Calculated properties

Task: estimate the PBE result for Pr₂Mn₃Sb₄S₁₂ (Cm).
Answer: a 20.07 Å, lattice parameter b 3.907 Å, unit-cell edge length c 14.98 Å and angle between the a and c axes of the conventional cell 126.7 deg

Q: What does PBEsol give for ordered In₀.₂₅Ga₀.₇₅P (R3m) (biaxially strained by +3% in the (0001) plane, cell otherwise fixed)?
A: The mean NN distance is 2.401 Å, the shortest bond length from Ga to its first coordination sphere is 2.367 Å and the maximum distance from Ga to its first-shell neighbors is 2.445 Å.